Calculated properties

MnScN2 (C2/m)
functional: r2SCAN
theoretical band gap: 1.18 eV

InSbSe (No. 156)
functional: optB86b-vdW
energy of formation: -0.29 eV per atom

Ca₂HgGa (No. 26), (102)-oriented surface
functional: r2SCAN
adsorption energy of whole NH3 in r2SCAN: -0.84 eV

La₁₇GdO₂₄Cl₆ (No. 1)
functional: r2SCAN
remark: the magnetic order is undecided
net moment: 0.15 μB per atom

Li₂Ga₅Se₈ (No. 81)
functional: r2SCAN+rVV10
density: 4.51 g/cm³
energy above competing phases: 97 meV/atom
cohesive energy: 3.45 eV/atom
states at Fermi level: 0.16 per eV per atom

L12 Cu₃Ag (No. 221), (111)-oriented surface
functional: r2SCAN
work function: 4.67 eV

InSi54As18 (P-3m1)
functional: r2SCAN
share of the equilibrium shape on its main form of face: 92 %
elongation of the equilibrium shape: 1

LiLaCuAl (No. 216), (210)-oriented surface
functional: r2SCAN
surface energy: 0.93 J/m²

CoPdGe2 (Pmc21)
functional: r2SCAN
density: 8.88 g/cm³
energy above competing phases: 10 meV/atom
cohesive energy: 4.40 eV/atom
states at Fermi level: 0.15 per eV per atom

Hf₄TiN₅ (No. 166)
functional: r2SCAN
shear modulus: 171 GPa
Young's modulus: 426 GPa

Na₂CdSiSe₄ (No. 82)
functional: HSE06+D3
volume: 25.8 Å³ per atom

LaPd₁₅Bi₄ (No. 123)
functional: r2SCAN
energy of formation: -0.33 eV per atom

RbSnGeSiP₃ (No. 12)
functional: HSE06
theoretical band gap: 1.78 eV

Ga₂SiTe (No. 122), (101)-oriented surface
functional: r2SCAN+rVV10
surface energy: 0.85 J/m²

RbSc3Ta2Te2O16 (P2/c)
functional: r2SCAN
theoretical band gap: 2.50 eV

In₃RhS₆ (No. 43), (100)-oriented surface, slab: large
functional: the study of adsorption in HSE06+D4 (starting from r2SCAN's structures)
adsorption energy of H by HSE06+D4: 0.06 eV